monoclinic barium hafnium oxide (Ba2Hf3O8) in C2/m, #12, (110) face, 17.1 Å film | HSE06 | calculated minimum vertical band gap: 5.080 eV
orthorhombic rubidium silver niobium sulfide (Rb2AgNbS4) in Fddd, #70 | HISS+SOC | calculated minimum vertical band gap: 3.580 eV